Computed values

According to DFT (r2SCAN), a (10-10)-oriented surface of AlCo3Sc2 in P6_3/mmc, #194 has a surface energy σ of 1.90 J m⁻².
At the DFT (PBEsol) level, a (101)-oriented surface of AlFS in P4_2/mmc, #131 shows a surface energy σ of 0.74 J m⁻².
At the DFT (r2SCAN) level, a (151)-oriented surface of InPbPdPt in Cmcm, #63 shows a surface energy σ of 0.75 J m⁻².
According to DFT (r2SCAN), a (100)-oriented surface of Al7Co2Ga3Zr2 in Cmm2, #35 (without spin polarization) has a surface energy σ of 1.63 J m⁻².
At the r2SCAN+rVV10 level, the (11-1) surface of AgZn3Pd(PO4)3 in C2/c shows a surface energy σ of 1.10 J m⁻².
At the DFT (r2SCAN) level, the (01-18) surface of Pt2GaSi3 in R3m shows a surface energy σ of 1.18 J m⁻².
At the DFT (r2SCAN) level, a (110)-oriented surface of Ag2LiO4V in I-42m, #121 (another cut of the same face) (remark: may be polar) shows a surface energy σ of 0.96 J m⁻².
According to DFT (r2SCAN), the (10-1) surface of LiCd2AlSiP4 in C2 (remark: may be polar) has a surface energy σ of 0.78 J m⁻².
At the DFT (r2SCAN) level, a (100)-oriented surface of BaNi2P4 in Cccm, #66 (without spin polarization) shows a surface energy σ of 0.69 J m⁻².
According to DFT (r2SCAN), a (001)-oriented surface of α-hafnium nitride bromide has a surface energy σ of 0.03 J m⁻².
According to DFT (r2SCAN), a (110)-oriented surface of O3RhY in Pnma, #62 (remark: may be polar) has a surface energy σ of 2.00 J m⁻².
According to r2SCAN+rVV10, a (230)-oriented surface of BeS4Zn3 in Pmn2_1, #31 has a surface energy σ of 0.66 J m⁻².
At the DFT (r2SCAN) level, the (112) surface of CdZn3In2Al2As4S4 in Cmm2 shows a surface energy σ of 0.54 J m⁻².
At the DFT (r2SCAN) level, a (311)-oriented surface of spinel cadmium thioaluminate shows a surface energy σ of 0.61 J m⁻².
According to DFT (r2SCAN), the (01-12) surface of CaCr6Te13O36 in P3 (remark: may be polar) has a surface energy σ of 0.42 J m⁻².
According to DFT (r2SCAN), a (12-32)-oriented surface of CuGd12In3O24 in R-3, #148 has a surface energy σ of 1.49 J m⁻².